Calculated properties

When monoclinic CdZnTeSe (space group #9) (300 K) is calculated with r²SCAN+rVV10, the median free path of the heat carriers is 130 nm, the median phonon group velocity (heat-carrying modes) is 1.9 km/s and the median relaxation time τ of the heat carriers is 62 ps.
When orthorhombic BaZn2Si2O7 (space group #63) (600 K) is calculated with r2SCAN, the median free path of the heat carriers is 11 nm, the median phonon group velocity (heat-carrying modes) is 2.3 km/s and the median relaxation time τ of the heat carriers is 4.0 ps.
We ran r2SCAN on rhombohedral SrPt(BO3)2 (space group #148) (300 K) and found that its median free path of the heat carriers is 59 nm, its median phonon group velocity (heat-carrying modes) is 3.0 km/s and its median relaxation time τ of the heat carriers is 15 ps.
We ran r2SCAN on La2W2O9 (space group P-1) (at 300 K) and found that its median free path of the heat carriers is 9.4 nm, its median phonon group velocity (heat-carrying modes) is 2.2 km/s and its median relaxation time τ of the heat carriers is 4.0 ps.
When monoclinic SrLaMnTaO6 (space group #7) (600 K) is calculated with r²SCAN+U, the median free path of the heat carriers is 17 nm, the median phonon group velocity (heat-carrying modes) is 2.8 km/s and the median relaxation time τ of the heat carriers is 4.9 ps.
When monoclinic ZnBeTe2 (space group #8) (600 K) is calculated with r²SCAN+rVV10, the median free path of the heat carriers is 77 nm, the median phonon group velocity (heat-carrying modes) is 2.1 km/s and the median relaxation time τ of the heat carriers is 31 ps.
When orthorhombic CsLa2CuSe4 (space group #63) (300 K) is calculated with r²SCAN+rVV10, the median free path of the heat carriers is 31 nm, the median phonon group velocity (heat-carrying modes) is 1.8 km/s and the median relaxation time τ of the heat carriers is 16 ps.
We ran r2SCAN on TiSi2-type TiGe2 (300 K) and found that its median free path of the heat carriers is 38 nm, its median phonon group velocity (heat-carrying modes) is 3.1 km/s and its median relaxation time τ of the heat carriers is 12 ps.